We ran the study of a defect (r2SCAN+rVV10, against HSE06's band edges) on K_Ba in Ba3 Ge2 S7 (space group #14) and found that its dopant's formation energy in mid-gap is -0.44 eV.

When WC-type hafnium monosulfide is calculated with r2SCAN+rVV10, the computed band gap is 0.00 eV.

When Al4 Fe5 Si1(105) surface (space group #123) is calculated with DFT-r2SCAN, the adsorption energy of O by r2SCAN is -1.03 eV, the adsorption energy of C by r2SCAN is 2.59 eV and the adsorption energy of C less that of O by r2SCAN is 3.628 eV.

When Ga1 In1 Mg3 O6 (space group #160) is calculated with DFT-r2SCAN, the computed least direct gap is 2.93 eV.

When Cu1 Mg9 O10(113) surface (space group #12) is calculated with r2SCAN+U+rVV10, the ionization potential is 4.77 eV.

When O6 Y3 Zr1 (space group #148) is calculated with r2SCAN+rVV10, the density is 5.24 g/cm³, the energy above competing phases is 90 meV/atom and the cohesive energy is 7.32 eV/atom.

When Al2 Cu1 Li1 Te4 (space group #82) is calculated with DFT-HSE06, the computed least direct gap is 2.58 eV and the computed band gap with spin-orbit coupling is 2.36 eV.

When I6 Li2 Te1 (space group #148) is calculated with DFT-HSE06, the computed least direct gap is 2.63 eV.

We ran DFT-r2SCAN on v_La^{×} in Ag4 La1 Mg1 (space group #65) (at the La-rich extreme) and found that its defect formation energy is 2.73 eV.

We ran DFT-r2SCAN on Ca3Al2N4 (space group C2/c) and found that its energy of formation is -1.33 eV per atom.

We ran DFT-r2SCAN on B_i in B20 nickel monosilicide (space group #198) and found that its binding energy of one added B atom is -2.67 eV, its volume that one added B atom takes up is 8.7 Å³ and its change of the cell's net moment with one B atom added is 0.00 μB.

When B1 La2 Pt4 (space group #11) (temperature: 1600) is calculated with PET-MAD, the difference between the largest and the smallest expansion along the cell's axes, from 300 K to 1600 K, in dynamics under a universal potential is 8.5 10⁻⁶/K.

We ran DFT-r2SCAN on Co5 Ge2 Mn1 (space group #139) and found that its energy of formation is -0.03 eV per atom.

We ran DFT-r2SCAN on BaMg2F6 (space group P4/mmm) and found that its shear modulus is 29 GPa and its Young's modulus is 77 GPa.

When magnesium hydrogen selenite (space group #14) is calculated with r2SCAN+rVV10, the volume is 11.8 Å³ per atom.

We ran DFT-r2SCAN on Ga5 Hf1 Mn2(114) surface (space group #139) (remark: on (114), next to Mn) and found that its barrier to splitting adsorbed CH4 in r2SCAN is 1.32 eV, its barrier to splitting gaseous CH4 in r2SCAN is 1.23 eV and its transition-state energy for splitting CH4 in r2SCAN is 1.23 eV.

When Li on Mg's site in forsterite (Mg2SiO4) (space group Pnma) is calculated with the study of a defect (r2SCAN, against HSE06's band edges, with one trapped carrier's self-interaction removed), the defect's formation energy in mid-gap, under the growth that favours it is -0.07 eV.

When Ga1 O6 Sc3 (space group #148) is calculated with DD-r2SCANH with spin-orbit coupling, the excess of the least direct gap over the band gap by DD-r2SCANH is 0.11 eV.

We ran r2SCAN+U+rVV10 on MnNbOF5·4H2O (space group #4) and found that its computed least direct gap is 2.37 eV and its computed band gap with spin-orbit coupling is 2.37 eV.

We ran the study of adsorption in HSE06 (starting from r2SCAN's structures) on Cd2 Ge1 Se4(001) surface (space group #82) (slab: large) and found that its adsorption energy of H by HSE06 is 0.71 eV.

When GeSeS (space group P21/c) is calculated with r2SCAN+rVV10, the computed band gap is 1.96 eV.

We ran RPBE on the (110) surface of FeCo2 (space group I4/mmm) (slab: large) and found that its adsorption energy of O by RPBE is -0.264 eV.

When As1 K1 Pt1 (space group #198) (face: (1 0 0)) is calculated with RPBE (remark: on (100)), the potential of zero charge in RPBE is -1.74 V and the double layer's capacitance in RPBE is 15.4 μF/cm².

When Al1 Cr3 Mg2 S8(01-12) surface (space group #166) is calculated with DFT-r2SCAN (remark: on (01−12), next to Cr and S), the energy of H2's fragments side by side in r2SCAN is 0.76 eV.

We ran DFT-PBEsol on the (110) surface of TaTe4 (space group P4/mcc) and found that its work function is 4.00 eV.

We ran r2SCAN+rVV10 on Ag2 Be1 S4 Sn1 (space group #82) and found that its net moment is 0.00 μB per atom.

We ran DFT-r2SCAN on the (10-1) surface of Ti3ON (space group C2/m) and found that its surface energy is 1.56 J/m².

We ran DFT-r2SCAN on kesterite copper zinc germanium sulfide (space group #82) and found that its shear modulus is 38 GPa and its Young's modulus is 98 GPa.

When Hf1 Li4 Te4 (space group #121) is calculated with r2SCAN+rVV10, the energy of formation is -1.01 eV per atom.

When Al2GeO5 (space group Cmcm) is calculated with DFT-HSE06, the computed least direct gap is 6.11 eV, the computed band gap with spin-orbit coupling is 6.11 eV, the density is 4.37 g/cm³ and the energy above competing phases is 53 meV/atom.

When HfZr2N4 (space group Cmcm) is calculated with r2SCANh, the net moment is 0.00 μB per atom.

We ran DFT-r2SCAN on Hf3 Pt3 Zn2 (space group #193) and found that its net moment is 0.00 μB per atom.